PET-OMAD-S (machine-learned potential) gives InAlPSb [Pmc2<sub>1</sub>] an energy of formation of -0.2 eV/atom. rev-vdW-DF2 predicts that divanadium carbide [I4/mcm] (remark: doubtful: it includes the strain energy of another functional's geometry) has an energy of formation of -0.4 eV/atom. When V2C (phase not stated) is measured, the formation enthalpy is -147.4 kJ/mol. GGA-PBEsol gives Nb5Fe4Au [P4/mmm] an energy of formation of -0.1 eV/atom. r²SCAN+D3(BJ) gives C<sub>11</sub>H<sub>24</sub>Cl<sub>6</sub>Al<sub>2</sub>Te<sub>2</sub> [P-1] an energy of formation of -0.5 eV/atom. PET-OMat-S (machine-learned potential) gives Ga<sub>4</sub>Al<sub>3</sub>N<sub>4</sub>As<sub>3</sub> [Imm2] an energy of formation of -0.5 eV/atom. GGA-PBEsol predicts that BaLa<sub>2</sub>O<sub>4</sub> [Fd-3m] has an energy of formation of -3.3 eV/atom. r2SCAN meta-GGA predicts that cubic TiS2 [Fd-3m] has an energy of formation of -1.5 eV/atom. Experiment gives TiS2 (A (low-temperature solid), P-3m1) a formation enthalpy of -407.1 kJ/mol (298 K). r²SCAN+rVV10 predicts that PbSiOSe<sub>2</sub> [P2<sub>1</sub>2<sub>1</sub>2<sub>1</sub>] has an energy of formation of -1.3 eV/atom. GGA-PBEsol gives CuCdHgGaTe<sub>4</sub> [I-4] an energy of formation of -0.2 eV/atom. SevenNet-l3i5 (machine-learned potential) predicts that RuAl<sub>3</sub> [P6<sub>3</sub>/mmc] has an energy of formation of -0.6 eV/atom. SevenNet-0 (machine-learned potential) gives CaCu2Te2 [P-3m1] an energy of formation of -0.6 eV/atom. GGA-PBEsol gives Cu<sub>3</sub>Rh<sub>2</sub>PtNi<sub>2</sub> [Cm] an energy of formation of 0.0 eV/atom.